Computed values

crystal & space group & case & method & remark & result \\
\hline
amorphous In-Ga oxide (In:Ga = 1:1) & - & O atom (bonded to 1 In and 2 Ga at 1.81 to 2.21 Å), defect-free, quenched sample 4 & HSE06 on r2SCAN geometries & such values missed their lab check; a learned potential made the glass & ¹⁷O QCC (C_Q) 5.13 MHz \\
aqueous conversion of [Co(C2H3O2)(OH)(H2O)4] (octahedral, quartet, ligand bound by 1 carboxyl O) to [Co(C2H3O2)(OH)(H2O)3] (trigonal bipyramidal, quartet, ligand bound by 1 carboxyl O) & - & balanced by liquid water; ligand, in any protonation state: acetate & PBE0-D3(BJ)/SMD//B3LYP-D4 with no outer waters & not checked against measurements & standard ΔG at 25 °C -6.6 kJ/mol \\
W(110) (clean surface) & - & reaction Hf(NMe2)4 → C8H23HfN4* + H* (by C-H scission; Hf(NMe2)4 = tetrakis(dimethylamido)hafnium) at a full inhibitor layer of aniline (bound by aniline → C6H6N* + ½ H2; 2.0 per nm²), 1.48 nm² cell, gas at 10 Pa & transition-state theory on r2SCAN+rVV10 & not checked against measurements; with estimated vibrations & common logarithm of the rate coefficient for the reverse process (per second) at 250 °C 3.3; log10 of the reactive sticking coefficient at 250 °C -5.2 \\
gas-phase reaction Sn(hmds)2 + HF → SnF(hmds) + SiMe3(NHSiMe3) & - & hmds: bis(trimethylsilyl)amido & r2SCAN-D4//PBE0-D3(BJ) & not checked against measurements; the reactants first form a complex; the barrier from the reactants' complex may be much higher & enthalpy of activation at 298 K (one step, relative to separated reactants) -43.1 kJ/mol \\
beta-silicon nitride & - & Pt_Si, charge +1, spin 1/2, about Cs symmetry, nucleus: Pt with 4 N at 1.84 to 2.00 Å, part of the defect and with the most spin & r2SCAN on HSE06 geometries & - & N↑ − N↓ in the atom's Voronoi cell 0.377 electrons \\
planar-constrained hexagonal h-Al0.75Sc0.25N doped with Ti on 18.8% of cation sites and charge-balanced by 6.25% cation vacancies & - & stress-free, one quasi-random Al24Sc12Ti9N48 cell & r2SCAN+rVV10 & - & effective coordination number (ECN) of N 4.2; average first-shell bond length of N 1.997 Å \\
Rh(111)-supported Mo4 cluster & - & unreacted with the surface & RPBE & the same calculation in r2SCAN+rVV10 missed its lab check; rests on an intact structure that is metastable against reacting with the surface & energy of the heaped or upright form less the flat-lying form 1.21 eV \\
B33 nitinol & Cmcm & axes a < c < b & r²SCAN & - & cell parameter a 2.906 Å; b 9.367 Å; lattice constant c 3.974 Å \\
AlB2-type MgB2 & P6/mmm & - & TASK & not checked against measurements & Fermi surface area (both spin channels included) 31.9 Å⁻²; average carrier speed at the Fermi level 10.1 ×10⁵ m/s; Fermi-level DOS per atom 0.201 states/(eV atom) \\
decomposition of chemisorbed or physisorbed SiFN(CH3)2 to surface-bound SiN(CH3)2 and F on Co/Si-terminated CoSi(100) & - & - & r2SCAN+rVV10//rev-vdW-DF2 & not checked against measurements; the slab's lower magnetic state isn't used & reaction energy for separately adsorbed reactants and products 0.79 eV \\
the fcc Cu(001) / 7 Cl atoms per nm² / fcc Cu(001) junction & - & listed from the bottom up, close-packed rows parallel & PBEsol + Landauer transport & the same calculation in r2SCAN missed its lab check on sharp joins of pure metals; an idealized interface & specific resistance 2.60 fΩ m²; average reflection probability R 74.3 %; area-normalised Landauer conductance, G/A 0.2858 ×10¹⁵ S/m² \\
monoclinic zirconium dioxide & P21/c & W_Zr, net spin 2 μB at charge 0 and 3 μB at charge -1 & HISS & from an extrapolated curve; such values missed their lab check & Franck–Condon shift d_FC in charge state -1, from the geometry of charge state 0 1.47 eV; Huang–Rhys factor S for relaxation in charge state -1 from the geometry of charge state 0 47 \\
BH2(NH3)⁺ + H + 2e⁻ channel in electron ionization of gaseous BH3(NH3) & - & - & PBE0-D3(BJ)//ωB97X-D3(BJ) & not checked against measurements & 0 K thermochemical threshold energy 9.92 eV \\
Si(110) with H termination away from the reaction site & - & reaction GeH3Cl(g) → GeH3* + Cl* (dissociative adsorption) at two bonded surface atoms (bare Si and bare Si), 1.25 nm² cell & r2SCAN+rVV10 & - & new Ge-Si bond length in the product 2.40 Å; new Cl-Si bond length in the product 2.09 Å \\
amorphous In-Ga-Zn oxide (In:Ga:Zn = 2:2:1) & - & O atom (bonded to 1 In, 1 Ga and 1 Zn; 3.97 Å from the defect) at interstitial H (charge +1; as a hydroxyl; nearest metals Ga at 2.3 Å, Ga at 2.5 Å, Ga at 2.6 Å, In at 2.7 Å and In at 3.5 Å) & HSE06 on r2SCAN geometries & such values missed their lab check; a learned potential made the glass; includes a lasting rearrangement of the glass & ¹⁷O QCC (C_Q) 5.42 MHz \\
rutile TiO2 & - & (101) film at -2% biaxial strain, space group P21/c, the ideal rutile cell's axes & PBEsol & the same calculation in r2SCAN+rVV10 missed its lab check; r2SCAN+rVV10 missed a lab check of how strain shifts anatase's soft mode; undoped rutile TiO2 comes out much too soft & a-axis soft-mode frequency 87 1/cm; frequency of the b-polarised soft phonon 78 1/cm; frequency of the c-polarised soft phonon 87 1/cm; a-axis soft-mode contribution normalized to the a-axis ionic dielectric constant 0.70; soft-mode share of the b-axis lattice permittivity 0.21; soft-mode fraction of the ionic dielectric constant along c 0.76 \\
4-formula-unit SrTiO3 perovskite supercell with 1 Ba substituted for Sr & - & (111) film clamped to the lattice of SrRuO3, space group Pm, pseudocubic axes a ≤ b ≤ c, single domain at 0 K and fixed strain & r2SCAN+rVV10 with PBEsol's Born charges and ε∞ & this method missed its lab check; functionals disagree over twofold along one direction; functionals disagree on how polar it is; for one orientation of the dopants; the cell is polar, so this may be a frozen ferroelectric's response; omits the quantum motion that keeps real SrTiO3 non-polar & mean static relative permittivity 220; static k value in the film thickness direction 137; static dielectric tensor component ε_aa 281; zero-frequency dielectric constant for E ∥ b 190; static permittivity parallel to the c axis 190 \\
dimerized (100) face of Si0.5Ge0.5 (2×1 reconstruction, every dimer atom singly Cl-terminated) & - & reaction Cl* + B2H6 → H* + B2H5Cl, 1.22 nm² cell, gas at 10 Pa & transition-state theory on ωB97M-V//r2SCAN+rVV10 & r2SCAN+rVV10 missed its lab check on sticking probabilities; a lower path may exist; one random arrangement of the alloy & common logarithm of the net per-site reaction rate in s⁻¹ at 150 °C, competition from other reactions ignored -19.0; common logarithm of the net per-site reaction rate in s⁻¹ at 250 °C, competition from other reactions ignored -15.1; common logarithm of the net per-site reaction rate in s⁻¹ at 350 °C, competition from other reactions ignored -12.4; common logarithm of the net per-site reaction rate in s⁻¹ at 450 °C, competition from other reactions ignored -10.5 \\
bare TiN(100) & - & tetrakis(dimethylamido)hafnium adsorbed on a full inhibitor layer of butanethiol (bound by BuSH → C4H9S* + ½ H2; 5.6 per nm²), less one molecule per cell,, 1.78 nm² cell & optB88-vdW//r2SCAN+rVV10 & not checked against measurements; its electronic state is in doubt; the reference layer relaxed to a lower form & molecular adsorption energy (negative if bound) -0.84 eV \\
gaseous SiH2(vinyl) & - & name: dihydrido(vinyl)silicon & ωB97M-V//ωB97X-D3(BJ) & - & Si 3p component of the MO hosting the attached electron after geometry relaxation of the anion 67 %; Si 3s component of the MO hosting the attached electron after geometry relaxation of the anion 17 %; C 2p component of the MO hosting the attached electron after geometry relaxation of the anion 10 %; H 1s component of the MO hosting the attached electron after geometry relaxation of the anion 5 %; RMS radius of the excess-electron orbital in the relaxed anion 1.9 Å \\
4H-silicon carbide & - & Zr_Si, 4H polytype, quasi-cubic (k) Si site, neutral & r²SCAN & - & on-site force constant of Zr along the softest direction 22.5 eV/Å²; middle eigenvalue of the on-site force-constant matrix of Zr 27.4 eV/Å²; on-site force constant of Zr along the stiffest direction 27.4 eV/Å² \\
the reaction MoI4* + Si* → MoI3* + SiI* on Si-terminated tetragonal MoSi2(112) & - & - & rev-vdW-DF2 & a lower path, on which other bonds change too, may exist & d(Mo–I) at the transition state for the bond being cleaved 5.22 Å; r(I···Si) of the newly forming bond in the transition structure 2.71 Å; modulus of the imaginary harmonic frequency of the transition structure on a rigid slab 33 1/cm; net adsorbate charge at the transition state from Bader analysis -0.69 e; ZPE correction to the forward barrier 0.00 eV \\
MoS2 (monolayer) & - & one impact of a neutral 25 eV H atom, incident along the normal, aimed at a point 0.1 Å from the highest Mo atom, on a line that passes 1.77 Å from S at the top and 1.80 Å from S at the top, slab at 0 K & r2SCAN molecular dynamics & not checked against measurements; one trajectory, not a mean & number of broken bonds remaining in the slab 0.00 \\
OH-terminated amorphous InGaZnO4 (6.9 OH nm⁻²) & - & surface Zn atom (bonded to 4 O, and to O of the adsorbate; 2.4 Å below the adsorbate-free surface's top heavy atom) beside the adsorbed product of the step O-AlCl2* + H2O → O-AlCl(OH)* + HCl (earlier: AlCl3 monomer binds at O-H and loses Cl as HCl), coverage 0.86 per nm² & r2SCAN ΔSCF on r2SCAN+rVV10 geometries & its lab check passed, but had no case like this; one small patch, and a learned potential made the glass; the surface is metastable, as it has a lower form; the product may have lower forms & E_B(Zn 2p3/2) − E_B(substrate Zn 2p3/2) -0.10 eV; Zn 2p3/2 CLS in the initial-state approximation, relative to the substrate peak -0.46 eV; final-state contribution to the Zn 2p3/2 core-level shift relative to the substrate peak 0.36 eV \\
wurtzite Al0.75Sc0.25N:Ge with 12.5% cation-site substitution and 4.17% of cation sites vacant for charge compensation & - & stress-free, one quasi-random Al28Sc12Ge6N48 cell & PBEsol & - & open-circuit longitudinal sound velocity along the c axis 8.33 km s⁻¹ \\
bare TiC(100) & - & HfCl4 adsorbed, 1.21 nm² cell & r2SCAN+rVV10 & - & adsorption-induced dipole moment per cell, positive if its positive end points away from the surface -0.34 e Å; work function change ΔΦ on adsorption 0.54 eV; zero-point energy correction to the adsorption energy 0.04 eV; adsorption entropy ΔS_ads at 250 °C and 1 bar, harmonic approximation -200 J/(mol K) \\
extra H atom at an interstitial site near the amorphous HfO2/amorphous In2O3 interface & - & 5.4 Å into the amorphous HfO2 from interface 2, bonded to 1 O at charge +1, bonded to 2 Hf at charge -1 & HSE06 & one site in one model; one charge is only metastable; this method missed its lab check; includes rebonding & mass-weighted distortion ΔQ (+1/-1) 26.8 amu^½ Å \\
an adlayer of atomic C on Co(0001) & - & 0.85 nm² cell & r2SCAN+rVV10//rev-vdW-DF2 & not checked against measurements; the surface itself rearranges; its magnetic state may differ from rev-vdW-DF2's; may be far too high, as forms that rebuild the surface were set aside & adsorbate formation energy averaged over the layer, 11.8 nm⁻², with chemical potentials set by CH4(g) and H2(g) 2.13 eV; adsorbate formation energy averaged over the layer, 14.1 nm⁻², with chemical potentials set by CH4(g) and H2(g) 2.17 eV \\
wurtzite gallium nitride & P63mc & Ti_i & r²SCAN & this charge state isn't settled & Ti–N nearest-neighbour bond length for charge +1 1.96 Å \\
gas-phase reaction InCl2(OtBu) → InCl2 + OtBu & - & - & a collision-limit estimate on PBE0-D3(BJ) & not checked against measurements & upper bound on log10(k∞/s⁻¹) at 200 °C -10.9; upper bound on log10(k∞/s⁻¹) at 300 °C -5.5; upper bound on log10(k∞/s⁻¹) at 400 °C -1.7 \\
wurtzite AlN with In on 16.7% of the cation sites & - & (0001) film at -2% biaxial strain, one quasi-random Al40In8N48 cell, uniform polarization reversal through the layered hexagonal structure & LDA & the same calculation in r2SCAN+rVV10 missed its lab check; real films switch at far lower fields & forward intrinsic coercive field (maximum-slope estimate from the switching path) 51.5 MV/cm; homogeneous-switching coercive field from the path's steepest slope, backward 51.4 MV/cm \\
amorphous Ga-Zn-O with Ga:Zn = 5:1 & - & Ga atom (neighbours O at 1.91, 1.92, 2.00 and 2.02 Å; nearest metal Ga at 2.87 Å; 1.79 Å from the defect) with the most spin in its sphere at an O vacancy (charge +1; the missing O was bonded to 2 Ga and 1 Zn; nearest metals Ga at 1.8 Å, Ga at 2.1 Å, Zn at 2.4 Å, Ga at 2.8 Å and Ga at 3.2 Å) & LAK on r2SCAN geometries & not checked against measurements; a learned potential made the glass; the isotropic part lacks core polarization; this form is never the stable one in HSE06 & ⁶⁹Ga isotropic hyperfine coupling constant 2527 MHz; ⁶⁹Ga principal hyperfine coupling (smallest in magnitude) 2478 MHz; principal ⁶⁹Ga HFCC (middle in magnitude) 2483 MHz; largest-magnitude principal value of the ⁶⁹Ga hyperfine tensor 2622 MHz \\